We ran PBEsol ΔSCF on r²SCAN+rVV10 geometries on an O atom (in C2F3O2; bonded to C; accepting an H bond from O) of reacted CF3COOH (split into C2F3O2 (on Al) and H (on O)) on pristine α-Al$_2$O$_3$(0001) (0.73 nm⁻² coverage) (remark: not checked against measurements; other products may be lower; less sure, as electrons probably drifted into a level that the hole pulls down) and found that its ΔBE(O 1s) vs. O bonded to C in CF$_3$COOH(g) is -2.07 eV. When an O atom (bonded to 3 In; 2.24 Å from the defect) at an O vacancy holding two H (charge +2; as one H on metal and a hydroxyl; the missing O was bonded to 4 In and 1 Zn; nearest metals Zn at 2.0 Å, In at 2.3 Å, In at 2.6 Å, In at 2.7 Å and In at 2.8 Å) in amorphous InZnO_x (In/Zn = 5/1) is calculated with HSE06 on r²SCAN geometries (remark: such values missed their lab check; a learned potential made the glass), the ¹⁷O QCC (C_Q) is 2.96 MHz. We ran DFT (r2SCAN) on 3C-SiC (F-43m) with Al on 6.25% of the Si sites (3.0×10²¹ cm⁻³) (periodic array of neutral dopants, at the undoped r2SCAN lattice, no spin-orbit coupling) (remark: not checked against measurements) and found that its height of the valence-band maximum (VBM) above the Fermi energy is 0.214 eV and its E$_C$ − E$_F$ is 1.934 eV. We ran HSE06 + Boltzmann transport with a constant relaxation time on LaPdAs (P6$_3$/mmc) (structure optimized with r2SCAN) (remark: the same calculation in r2SCAN missed its lab check on Hall coefficients for a constant mean free path; its Fermi surface is small, so slight doping could change this greatly; the mean Hall coefficient's sign depends on the scattering that is assumed; so anisotropic that a polycrystal's value can lie far from the mean) and found that its weak-field ordinary Hall coefficient at 295 K with the magnetic field along the a axis is 303 ×10⁻¹⁰ m³/C, its ordinary Hall resistivity per unit field ρ$_H$/B at 295 K for weak B along c (negative for electron-like conduction) is 275 ×10⁻¹⁰ m³/C and its ordinary Hall effect (OHE) coefficient averaged over orientations at 295 K (weak field, negative for electrons) is 294 ×10⁻¹⁰ m³/C. When the reaction B-O + NH3 → B-NH2 + H-O of one molecule with one B-O bond in BSG oxide with a 4:15 B-to-Si atomic ratio (simulation cell Si$_{30}$B$_8$O$_{72}$) (one representative bond, r = 1.36 Å, attacked atom B (neighbors O ×3), leaving atom O (neighbors B ×1, Si ×1, bond angle 143°)) is calculated with rev-vdW-DF2 on r²SCAN+rVV10 geometries (remark: the same calculation in r2SCAN+rVV10 missed its lab check on reaction energies; the glass is a bond-switching model), the overall reaction energy from the free gas molecule and guest-free glass to the product (negative if downhill) is 0.24 eV. We ran transition-state theory on r²SCAN+rVV10 on the reaction Hf(NMe2)4 → C8H23HfN4* + H* (by C-H scission; Hf(NMe2)4 = tetrakis(dimethylamido)hafnium) at a full inhibitor layer of benzotriazole (bound by benzotriazole → C6H4N3* + ½ H2; 4.7 per nm²), less one molecule per cell, on clean Cu(111) (cell footprint 1.48 nm², gas pressure set to 10 Pa) (remark: not checked against measurements; the inhibitors move aside, over an unknown barrier; with estimated vibrations) and found that its Arrhenius activation energy E$_a$ with the adsorbed state as initial state, T = 250 °C is 1.49 eV, its log10 of the pre-exponential factor for the reaction from the adsorbed state in s⁻¹ at 250 °C is 9.9, its base-10 logarithm of the unimolecular rate constant from the adsorbed state in s⁻¹ at 250 °C is -4.4, its log10 k$_r$ (reverse reaction, k$_r$ in s⁻¹) at 250 °C is 1.1 and its decadic logarithm of the reaction probability per incident molecule at 250 °C is -18.3. When Rh_6 cluster on uncovered β-Si$_3$N$_4$(0001) (energetically preferred 3D or upright adsorption geometry) is calculated with r²SCAN+rVV10 (remark: the surface is metastable, as it has a lower form), the minimum Rh–Rh distance within the cluster is 2.44 Å, the shortest distance to a surface N atom is 1.98 Å, the net atomic charge summed over the cluster, Bader method is -0.19 e, the cluster-projected net spin moment, Hirshfeld scheme is 1.8 Bohr magnetons and the binding energy of the cluster to the surface, relative to the free cluster in the same frozen geometry (positive if bound) is 19.23 eV. We ran r²SCAN+rVV10 on the band of the O-H stretch of hydrogen-bonded OH bonded to Ga and In (one mode per cell) on amorphous InGaZnO$_4$ with 6.9 OH/nm² (supercell cross-section 1.2 nm²) (remark: such values missed their lab check in r2SCAN+rVV10; one small patch, and a learned potential made the glass; rough for a hydrogen-bonded group) and found that its anharmonic wavenumber estimated from a Morse potential is 3110 cm^-1. We ran ωB97X-D3(BJ) on gaseous MoHCl⁺ (sextet, rearranged, cation of: chlorohydridomolybdenum) and found that its net atomic charge of molybdenum in the Hirshfeld scheme is 0.69 e, its net atomic charge of hydrogen in the Hirshfeld scheme is 0.19 e, its net atomic charge of chlorine in the Hirshfeld scheme is 0.11 e, its net Hirshfeld spin population at the Mo site is 4.89, its net Hirshfeld spin population at the H site is 0.01 and its net Hirshfeld spin population at the Cl site is 0.10. We ran hybrid DFT (HSE06) on wurtzite Ga$_{0.75}$Sc$_{0.25}$N alloyed with In at 16.7% of the cation sites (zero external stress, random alloy modelled by one Ga$_{28}$Sc$_{12}$In$_8$N$_{48}$ SQS, no domain walls) (remark: the same calculation in r2SCAN+rVV10 missed its lab check) and found that its piezoelectric charge constant d33 is 8.9 pm/V, its piezoelectric charge constant d31 is -3.7 pm/V, its piezoelectric charge constant d15 is -3.6 pm/V and its d33,f (clamped film, along c) is 5.57 pm/V. When thermal ALD Ir on Ir(111), pulse sequence Ir(CH$_2$CHCH$_2$)$_3$ → O$_2$ → CH$_3$OH (doses: 10 Pa for 2 s then 100 Pa for 10 s then 100 Pa for 10 s, with 5 s purges) is calculated with a mean-field microkinetic model on r²SCAN+rVV10//rev-vdW-DF2 (worse than guessing on published processes) (remark: this model missed its lab check; the precursor already loosens a ligand as it lands; the model has no sink for the precursor's carbon, so any that stays limits growth; unlimited, CVD-like growth from an endless supply of gas, with solid C favoured), the net Ir growth per cycle at 400 °C is 2.6 atoms/nm². When the reaction (CH3)3CN* → CH3C(CH2)(CH3)N* + H* on Al-terminated Al3Ta(110) is calculated with harmonic transition-state theory on optB88-vdW//rev-vdW-DF2 (remark: the same calculation in rev-vdW-DF2 missed its lab check on barriers), the log10(k$_1$/s⁻¹), forward step, T = 200 °C is -6.7, the log10(k$_1$/s⁻¹), forward step, T = 300 °C is -3.4, the log10(k$_1$/s⁻¹), forward step, T = 400 °C is -1.0 and the 300 °C reverse rate constant per site at unit coverages, log10(k/s⁻¹) is 3.6. When Ru(0001): CCCC* → 2 C2* is calculated with optB88-vdW//rev-vdW-DF2 (remark: the same calculation in rev-vdW-DF2 missed its lab check; the barrier may be too low, as DFT didn't follow the whole path), the E$_a$ from the adsorbed reactant is 1.30 eV. We ran PBEsol ΔSCF on r²SCAN+rVV10 geometries on a Ga atom (in C2H5Ga; bonded to C, and to 2 O of the surface) of the adsorbed product of the step O-H* + O-GaEt2* → (O)2GaEt* + C2H6 (earlier: GaEt3 binds at O-H and loses Et as C2H6) on amorphous SiO$_2$ with 4.1 OH groups/nm² (0.69 nm⁻² coverage) (remark: its lab check passed, but had no case like this; one small patch, and a learned potential made the glass; the surface is metastable, as it has a lower form; its calibration, in a metal, may not carry over; the product may have lower forms) and found that its Ga 2p3/2 BE (vs. E$_{vac}$ of the adsorbate-free surface, one-point calibration to experiment) is 1124.14 eV. When the aqueous cleavage of the Si-N bond of Si(OSiH3)(NH2)2-NHSiH3 (a cluster model of silicon oxynitride) by water (3 further explicit waters, in pure water, associative path) is calculated with r²SCAN-D4/SMD//B3LYP-D4 (remark: this method missed its lab check), the Gibbs free energy of the reactant complex relative to the separated reactants at 25 °C is 8.4 kJ mol⁻¹, the activation free energy from the separated reactants to the first transition state (Si–O bond formation) at 25 °C is 69.4 kJ mol⁻¹, the free-energy difference at 25 °C (first intermediate, an adduct, minus separated reactants) is -17.5 kJ mol⁻¹, the Gibbs energy ΔG of the 2nd intermediate (addition complex) relative to the infinitely separated reactants at 25 °C is 23.9 kJ mol⁻¹, the ΔG(INT3, adduct) vs. separated reactants at 25 °C is 2.0 kJ mol⁻¹ and the Gibbs free energy change at 25 °C on going from the separated reactants to transition state 4 (breaking of the Si-N bond) is 8.0 kJ mol⁻¹. When a Ga atom (neighbours O at 1.82, 1.82 and 1.83 Å; nearest metal Ga at 2.90 Å; 1.79 Å from the defect) at an O vacancy (charge +1; the missing O was bonded to 2 Ga and 1 Zn; nearest metals Ga at 1.8 Å, Ga at 2.0 Å, Zn at 2.6 Å, Zn at 3.0 Å and Zn at 3.4 Å) in amorphous GaZnO_x (Ga/Zn = 1/5) is calculated with LAK on r²SCAN geometries (remark: a learned potential made the glass; this form is never the stable one in HSE06), the site-projected s spin magnetisation (PAW sphere) is 0.029 electrons, the p-projected spin density integrated over the atomic PAW sphere is 0.059 electrons and the spin-up minus spin-down d occupation in the atom's PAW sphere is 0.016 electrons. When the W(110) slab with a single O-for-W substitution at 2.2 Å depth (oxygen relaxes away from the ideal site) is calculated with rev-vdW-DF2, the vertical offset of O above the highest atoms of the clean substrate is -1.24 Å, the off-site relaxation distance of oxygen is 1.31 Å, the minimum O–W interatomic distance is 2.10 Å, the Bader charge on O is -1.17 e and the greatest distance moved by a host atom is 0.29 Å. We ran DFT (LDA) on P21/c Hf$_{0.5}$Zr$_{0.5}$O$_2$ with 6.25% of the cations replaced by Sr, charge-balanced by O vacancies at 3.12% site concentration (fully relaxed, single Hf$_{15}$Zr$_{15}$Sr$_2$O$_{62}$ SQS) (remark: not checked against measurements) and found that its mean electronic dielectric constant is 5.02. We ran binary-encounter-Bethe (BEB) theory on Hartree-Fock orbitals with an ωB97M-V threshold on gaseous SbEt2 (name: diethylantimony) (remark: not checked against measurements) and found that its maximum total electron-impact ionization cross section is 16.1 Å² and its electron energy at the ionization cross section maximum is 66 eV. We ran RPBE//rev-vdW-DF2 on N$_2$* on the Ni-terminated δ-Ni$_2$Si(100) surface (axes b < a < c) (remark: the same calculation in rev-vdW-DF2 missed its lab check) and found that its E$_{ad}$ (negative = bound) is -0.56 eV and its ΔE$_{form}$ (ref. NH$_3$(g) and H$_2$(g)) is 1.05 eV. We ran r²SCAN+rVV10 on lone nickel atom on a free-standing one-layer 1H-MoS$_2$ membrane with one missing S atom in the top face (remark: this method missed its lab check) and found that its binding energy at the most stable site, relative to the free atom (positive = bound) is 4.19 eV, its saddle-point energy for permeation relative to the free atom is -0.20 eV, its adsorption energy at the most stable site relative to bulk Ni, negative if more stable than the bulk is 0.66 eV, its relative energy of the pass-through transition state (zero: Ni atom in its bulk) is 4.65 eV, its energy of the lowest-energy site referenced to the adatom on the pristine sheet is -0.92 eV and its saddle-point energy for permeation through the sheet, relative to an adatom on the pristine sheet is 3.08 eV. We ran rev-vdW-DF2 on the elementary step HCOOH* + * → HCOO* + H* on Mo(111) and found that its O-H bond length in the transition state (breaking bond) is 1.30 Å, its ν$_{imag}$ of the transition state (magnitude, slab frozen) is 1344 cm^-1, its net adsorbate charge at the transition state from Bader analysis is -1.14 e and its ΔZPE‡ (forward) is -0.18 eV. We ran CCSD(T)//ωB97X-D3(BJ) on the gas-phase dissociative ionization e⁻ + BMe(NH2)2 → B(NH2)2 + CH3⁺ + 2 e⁻ (remark: not checked against measurements) and found that its reaction threshold energy from thermochemistry at 0 K is 14.26 eV. When an In atom (neighbours O at 2.13, 2.15, 2.18, 2.18 and 2.36 Å; H at 1.94 Å; nearest metal In at 3.28 Å; 1.94 Å from the defect) at an O vacancy holding one H (charge +1; as H on metal; the missing O was bonded to 4 In; nearest metals In at 2.0 Å, In at 2.1 Å, In at 2.4 Å, In at 2.4 Å and In at 3.7 Å) in amorphous In2O3 is calculated with LAK on r²SCAN geometries (remark: such values missed their lab check, which had only other elements; a learned potential made the glass), the quadrupole coupling constant C_Q of ¹¹⁵In is -125 MHz and the quadrupolar asymmetry is 0.46.